{"formula": "C2LaSc", "sg": "P2/m, No. 10", "xc": "r2SCAN+rVV10", "cell volume per atom [Å3/atom]": 18.4}
{"formula": "Cu7In6O14Ti", "sg": "R-3, No. 148", "xc": "r2SCAN", "formation energy [eV/atom]": -1.43}
{"formula": "CMn3W", "sg": "Pm-3m, No. 221", "xc": "r2SCAN", "total magnetic moment per atom [μ_B/atom]": 0.00}
{"formula": "CuFeLi2O9Rh4", "sg": "P-6m2, No. 187", "xc": "r2SCAN+U", "formation energy [eV/atom]": -1.28}
{"formula": "IrO6Pt2", "sg": "P2_1/c, No. 14", "xc": "r2SCAN", "cell volume per atom [Å3/atom]": 10.7}
{"formula": "Ba3Sb2", "sg": "Pnma, No. 62", "xc": "DD-r2SCANH with spin-orbit coupling", "computed electronic band gap [eV]": 1.14}
{"formula": "MnNiSc6", "sg": "Pmc2_1, No. 26", "xc": "r2SCAN", "formation energy [eV/atom]": -0.12}
{"formula": "CuNbO4", "sg": "C2/m, No. 12", "xc": "r2SCAN", "ρ [g/cc]": 4.96, "decomposition energy (negative if stable) [meV per atom]": 58, "crystal binding energy relative to isolated atoms [eV/atom]": 5.50}